When an O atom (bonded to 1 In and 2 Ga; 3.45 Å from the defect) at interstitial H (charge -1; as a hydroxyl; nearest metals Ga at 2.3 Å, In at 2.6 Å, In at 2.8 Å, In at 2.8 Å and Ga at 3.0 Å) in amorphous phase of In-Ga-Zn-O with 3:1:2 cation stoichiometry is calculated with LAK on r²SCAN geometries (remark: such values missed their lab check; a learned potential made the glass; it may ionize in a larger cell; metals trap two of the electrons, and in HSE06 such forms are almost never as stable as charge +1), the ¹⁷O quadrupolar coupling constant C_Q is 4.74 MHz.

When the reaction H* + H* → H2(g) (recombinative desorption) at two bonded surface atoms (In-H and Sb-H) on otherwise unpassivated InSb(110) surface (1.80 nm² cell) is calculated with RPBE//r²SCAN+rVV10 (remark: r2SCAN+rVV10 missed its lab check on barriers), the energy barrier is 1.02 eV and the reverse reaction barrier relative to the adsorbed product state is 1.56 eV.

We ran r²SCAN on HSE06 geometries on H_i–Mg_Ga in GaP (gallium phosphide) (charge -1, spin 1/2, about Cs symmetry, nucleus: Ga with 4 P at 2.34 to 2.37 Å and 1 H at 2.61 Å, 3.88 Å from the atom with the most spin, mean of 2 alike) (remark: this charge is never the stable one; the isotropic part lacks core polarization; in a test radical the isotropic part was over 25% off the all-electron value) and found that its ⁶⁹Ga isotropic hyperfine coupling is 145 MHz and its ⁶⁹Ga anisotropic hyperfine parameter b (A∥ = a + 2b) is 1.75 MHz.

When a W atom (in F3W; bonded to 3 F, and to 3 N of the surface) of the adsorbed product of the step WF5* → WF4* + F* (earlier: WF6 dissociates at its bond to F) on β-Si3N4 (0001) surface without adsorbates (coverage 0.67 per nm²) is calculated with PBEsol ΔSCF on r²SCAN+rVV10 geometries (remark: its lab check passed, but had no case like this; the surface is metastable, as it has a lower form; its calibration, in a metal, may not carry over; the product may have lower forms; less sure, as electrons probably drifted into a level that the hole pulls down; less sure for a transition metal in a compound), the binding energy Eb of the tungsten 4f7/2 level with respect to the vacuum level of the surface without adsorbates (calibrated to one measured line) is 40.45 eV.

We ran HSE06 on Ge_La–F_O in hexagonal La2O3 (in its lowest form at each charge) (remark: not checked against measurements) and found that its minimum principal component of the elastic dipole tensor for q = 0 (positive = expansive) is 1.1 eV, its intermediate eigenvalue of the elastic dipole tensor in charge state 0 (positive for lattice expansion) is 2.2 eV and its elastic dipole tensor, max. principal value (q = 0, > 0 for expansion) is 6.1 eV.

We ran r²SCAN+rVV10//rev-vdW-DF2 on CHC(O)CHC(O)O* on Rh(100) (remark: the same calculation in rev-vdW-DF2 missed its lab check) and found that its formation energy taking CH4(g), H2O(g) and H2(g) as reference states is 4.94 eV.

When Si_Hf–Al_Hf in HfZrO4 (hafnium zirconium oxide) (Pc, No. 7) (polar orthorhombic phase, Hf and Zr in alternate (001) planes, charge 0, spin 1/2, about C1 symmetry, nucleus: Zr with 7 O at 2.02 to 2.37 Å, 2.15 Å from the atom with the most spin) is calculated with r²SCAN on HSE06 geometries (remark: a lower, rearranged state exists), the quadrupole interaction constant eQV_zz/h for zirconium-91 is 33.8 MHz and the Voronoi atomic spin population ρ is -0.009 electrons.

When an ordered monolayer of the sulfonic acid C4H10O3S (R-SO3H → RSO3* + H*, R = butyl, H* on a surface anion) on clean MgO(100) surface is calculated with rev-vdW-DF2 (remark: this kind of calculation missed its lab check), the most stable coverage by energy per molecule (among 3.25, 3.79 and 4.55) is 3.25 molecules/nm².

We ran LDA on PBEsol geometries on sulfur atoms randomly occupying tungsten lattice sites in W (Im-3m, No. 229) (3.0 per 100 lattice sites) and found that its DOS at EF is 0.47 states/(eV atom).

When a free-standing rutile (P42/mnm) SnO2(110) slab with 6 cation layers (2×1 cell, bare, doped with 2 Al for Sn and 1 O vacancy per 43 Å² cell, dopants in the middle layers) is calculated with r²SCAN on r²SCAN+rVV10 geometries (remark: not checked against measurements), the solution energy (taking up corundum and giving off rutile SnO2) is 1.057 eV per Al and the vacuum-level step change abs(ΔE_vac(doped) − ΔE_vac(undoped)) is 0.08 eV.

When Vac_Si–B_Si in zinc-blende SiC (3C polytype, charge -1, spin 1, about Cs symmetry, nucleus: Si with 4 C at 1.84 to 1.90 Å, 3.73 Å from the atom with the most spin, mean of 2 alike) is calculated with HSE06 (remark: the ground state is unsure; may be spin-contaminated; the isotropic part lacks core polarization), the smallest-magnitude principal value of the ²⁹Si hyperfine tensor is 14.5 MHz, the ²⁹Si A-tensor principal component of second-largest magnitude is 14.8 MHz and the largest-magnitude principal component of A(²⁹Si) is 15.9 MHz.

When a free-standing (101) film of 6 cation layers cut from anatase (I41/amd) TiO2 (2×1 cell, bare, doped with 1 Sr for Ti and 1 O vacancy per 39 Å² cell, dopants in the outermost cation layer) is calculated with r²SCAN on r²SCAN+rVV10 geometries (remark: the same calculation in r2SCAN+rVV10 missed its lab check; includes a lasting rearrangement of the host), the segregation energy from the film center, negative if favorable is -1.376 eV per Sr.

When CH3CH2OH* → CH3CHOH* + H* on Ru(0001) at a p-cymene precoverage of 0.6 nm⁻² (1.59 nm² cell, cymene: p-cymene) is calculated with r²SCAN+rVV10//rev-vdW-DF2 (remark: the same calculation in rev-vdW-DF2 missed its lab check on clean surfaces' barriers), the transition-state energy relative to the adsorbed reactant is 0.63 eV and the reverse activation barrier from the separately adsorbed products is 0.84 eV.

When wurtzite ZnO with 8.33% Na and 8.33% B on the cation sublattice (stress-free, one quasi-random Zn40Na4B4O48 cell) is calculated with r²SCAN+rVV10 (remark: not checked against measurements), the static dielectric constant perpendicular to c at fixed strain is 9.02 and the static relative permittivity εr along c at constant strain is 10.21.

When a surface Si atom (bonded to 2 Si and Ge, and to Cl of the adsorbate; 0.7 Å below the adsorbate-free surface's top heavy atom) beside reacted AlMe2Cl (split into CH3AlCl (on Ge and Si) and CH3 (on Si)) on clean Si0.5Ge0.5(100)-p(2×2) with buckled dimers (coverage 0.82 per nm²) is calculated with PBEsol ΔSCF on r²SCAN+rVV10 geometries (remark: its lab check passed, but had no case like this; one random arrangement of the alloy; other products may be lower), the binding energy Eb of the silicon 2p3/2 level with respect to the vacuum level of the surface without adsorbates (calibrated to one measured line) is 104.97 eV and the Si 2p3/2 CLS relative to the substrate component is 0.68 eV.

We ran ωB97M-V//ωB97X-D3(BJ) on the reactant complex of the gas-phase abstraction Cu(P(CH3)3)(acac) + NH2 → Cu(CH3C(O)CHC(CH2)O)(P(CH3)3) + NH3 (doublet; acac: acetylacetonate) (remark: not checked against measurements) and found that its enthalpy change from the free reactants at 298 K is -105.8 kJ/mol.